Calculated properties

| formula | space group | functional | density [g/cm³] | energy above competing phases [meV/atom] | cohesive energy [eV/atom] | states at Fermi level [per eV per atom] |
|---|---|---|---|---|---|---|
| Ba$_{2}$BiMgO$_{6}$ | No. 225 | r²SCAN | 6.90 | 69 | 4.69 | 0.55 |